Task: estimate the r2SCAN+rVV10 result for an F atom (bonded to C; one of 3 alike) of intact adsorbed CF4 on monoclinic HfO2(-111) hydroxylated to 2.3 bridged and 2.3 terminal OH groups/nm² (surface coverage 0.76 nm⁻²).
Answer: internuclear distance of the fluorine-carbon bond 1.32 Å and vertical position with respect to the top non-H surface atom prior to adsorption 1.8 Å

Task: estimate the r2SCAN+rVV10 result for an F atom (bonded to C; one of 2 alike) of intact adsorbed CF3 on clean RuAl(110) (surface coverage 1.00 nm⁻²) (remark: at best metastable, as a reacted form is lower).
Answer: internuclear distance of the fluorine-carbon bond 1.35 Å and vertical position with respect to the top non-H surface atom prior to adsorption 2.8 Å

Task: estimate the r2SCAN+rVV10 result for an F atom (in C5HF6O2, which has no bond to the surface; bonded to C; one of 6 alike) of reacted hexafluoroacetylacetone (enol) (split into C5HF6O2 (with no bond to the surface) and H (on N)) on a-Si3N4 surface at coverages of 4.3 nm⁻² for NH2 and 4.3 nm⁻² for NH (surface coverage 0.86 nm⁻²) (remark: one small patch, and a learned potential made the glass; the surface is metastable, as it has a lower form; other products may be lower).
Answer: internuclear distance of the fluorine-carbon bond 1.34 Å and vertical position with respect to the top non-H surface atom prior to adsorption 3.4 Å

Q: What does r2SCAN+rVV10 give for an F atom (in CHF2; bonded to C; one of 2 alike) of reacted CF2 (turned into CHF2 (with H from the slab, on Si)) on Si(100)-(2×1):H with H–Si–Si–H dimers (surface coverage 0.85 nm⁻²) (remark: other products may be lower)?
A: The internuclear distance of the fluorine-carbon bond is 1.38 Å and the vertical position with respect to the top non-H surface atom prior to adsorption is 2.4 Å.

Q: What does r2SCAN+rVV10 give for an F atom (bonded to C; one of 3 alike) of intact adsorbed CF3COOH on Ru(0001) surface with a 1/4 ML p(2×2) oxygen adlayer in hcp hollow sites (surface coverage 0.99 nm⁻²)?
A: The internuclear distance of the fluorine-carbon bond is 1.34 Å and the vertical position with respect to the top non-H surface atom prior to adsorption is 4.1 Å.

Task: estimate the r2SCAN+rVV10 result for an F atom (in C5HF6O2; bonded to C; one of 6 alike) of reacted hexafluoroacetylacetone (enol) (split into C5HF6O2 (on Ga) and H (on O)) on InGaZnO4 (amorphous, 6.9 surface OH per nm²) (surface coverage 0.86 nm⁻²) (remark: one small patch, and a learned potential made the glass; the surface is metastable, as it has a lower form; other products may be lower).
Answer: internuclear distance of the fluorine-carbon bond 1.34 Å and vertical position with respect to the top non-H surface atom prior to adsorption 3.6 Å

Task: estimate the r2SCAN+rVV10 result for an F atom (in C5HF6O2, which has no bond to the surface; bonded to C; one of 6 alike) of reacted hexafluoroacetylacetone (enol) (split into C5HF6O2 (with no bond to the surface) and H (on N)) on amorphous Si2N2O with 1.7 NH2, 3.4 OH and 3.4 NH per nm² (surface coverage 0.85 nm⁻²) (remark: one small patch, and a learned potential made the glass; the surface is metastable, as it has a lower form; other products may be lower).
Answer: internuclear distance of the fluorine-carbon bond 1.34 Å and vertical position with respect to the top non-H surface atom prior to adsorption 3.2 Å

Task: estimate the r2SCAN+rVV10 result for an F atom (in C5H2F5O2; bonded to C, and to Ti of the surface) of reacted hexafluoroacetylacetone (enol) (split into C5H2F5O2 (on Ti) and F (on Ti)) on bare TiN(100) (coverage 0.86 per nm²) (remark: other products may be lower).
Answer: internuclear distance of the fluorine-carbon bond 1.41 Å, bond length between adsorbate F and surface Ti 2.38 Å and vertical position with respect to the top non-H surface atom prior to adsorption 2.2 Å

Task: estimate the r2SCAN+rVV10 result for an F atom (bonded to C; one of 2 alike) of intact adsorbed CF2 on pristine rhodium (111) substrate (surface coverage 1.01 nm⁻²).
Answer: internuclear distance of the fluorine-carbon bond 1.36 Å and vertical position with respect to the top non-H surface atom prior to adsorption 2.5 Å

Q: What does r²SCAN give for the (C_O + F_i) complex in quartz (silicon(IV) oxide) [No. 154] (charge state -1, C1 symmetry)?
A: The length of the defect's F-C bond is 1.456 Å and the total spin magnetic moment is 0 μ_B.

Q: What does r2SCAN+rVV10 give for an F atom (in CF; bonded to C) of reacted CF2 (split into CF (on Al and O) and F (on Al)) on clean α-Al2O3(0001) (surface coverage 0.73 nm⁻²) (remark: other products may be lower)?
A: The internuclear distance of the fluorine-carbon bond is 1.31 Å and the vertical position with respect to the top non-H surface atom prior to adsorption is 2.4 Å.

Q: What does r2SCAN+rVV10 give for an F atom (bonded to C; one of 4 alike) of intact adsorbed C2F4 on pristine copper (111) substrate (surface coverage 1.14 nm⁻²)?
A: The internuclear distance of the fluorine-carbon bond is 1.35 Å and the vertical position with respect to the top non-H surface atom prior to adsorption is 3.0 Å.

Task: estimate the r2SCAN+rVV10 result for an F atom (bonded to C; one of 6 alike) of intact adsorbed hexafluoroacetylacetone (enol) on Mo(110) surface with a 1/2 ML (2×1) oxygen overlayer in threefold sites (surface coverage 0.89 nm⁻²) (remark: at best metastable, as a reacted form is lower).
Answer: internuclear distance of the fluorine-carbon bond 1.35 Å and vertical position with respect to the top non-H surface atom prior to adsorption 1.9 Å

Q: What does r2SCAN+rVV10 give for an F atom (in CF2; bonded to C; one of 2 alike) of reacted CF4 (split into CF2 (on Ta) and 2 × F (on Ta)) on distorted form of the adsorbate-free c-TaN(100) surface (surface coverage 0.65 nm⁻²) (remark: the thin slab distorts; the surface is metastable, as it has a lower form; other products may be lower)?
A: The internuclear distance of the fluorine-carbon bond is 1.32 Å and the vertical position with respect to the top non-H surface atom prior to adsorption is 2.5 Å.

Q: What does r2SCAN+rVV10 give for an F atom (bonded to C; one of 3 alike) of gaseous 2,2,2-trifluoroethanol (CF3CH2OH) (isolated molecule)?
A: The internuclear distance of the fluorine-carbon bond is 1.35 Å.